Simulation summary

We ran DFT-r2SCAN on a threefold-coordinated C atom with one dangling bond and three Si neighbours, near the interface between SiO2 and the polar (0001) and (000-1) faces of 4H-SiC (model no. 2) (1.0 Å deep in 4H-SiC, interface 2, C-face (000-1) 4H-SiC/SiO2) (remark: one site in one model; the same calculation in HSE06 failed its lab check) and found that its E(0/-1) − EV in terms of the 4H-SiC valence band edge is 1.21 eV.